Simulation summary

HgC4N2H4Br2 (100) (C2/m) (6.0 Å thick) was studied in HSE12s, where its calculated smallest direct gap equals 3.272 eV.
Within HSE06@PBE, a (110) film of ZrO2 (about 7 Å thick, with Hf for the outermost Zr) is found to have a calculated smallest direct gap of 5.248 eV.
Within DFT-PBEsol, ScGaAl2O6 (10-10) (P-3m1) (8.2 Å thick) is found to have a calculated smallest direct gap of 2.433 eV.
InAl4PSb4 (100) (I-4) (9.6 Å thick) was studied in DFT-HSE06, where its calculated smallest direct gap equals 1.079 eV.
The (110) surface of KNaPdSe2 (Cmc21) (7.1 Å film) was studied in HISS, where its calculated smallest direct gap equals 1.433 eV.
tantalum nitride (110) (I41md) (5.1 Å thick) was studied in DFT-HSE06, where its calculated smallest direct gap equals 0.969 eV.
The (010) surface of LaCuO3 (Ama2) (6.3 Å film) was studied in DFT-HSE06, where its calculated smallest direct gap equals 2.505 eV.
Within HISS, Ca2SnTe3 (10-10) (P-3m1) (11.6 Å thick) is found to have a calculated smallest direct gap of 1.390 eV.
An isolated sheet of boron monoselenide (Fmm2) (3 monolayers) was studied in HSE06+D3, where its calculated smallest direct gap equals 3.873 eV.
Within DFT-HSE06, CoTeI (C2/m) is found to have a calculated smallest direct gap of 1.306 eV.
Within DFT-r2SCAN, RbAgHgTe2 (100) (C2/m) (6.9 Å thick) is found to have a calculated smallest direct gap of 1.088 eV.
A (010)-oriented slab of lead(IV) sulfide (thickness: approx. 10 Å) was studied in N12-SX, where its calculated smallest direct gap equals 1.480 eV.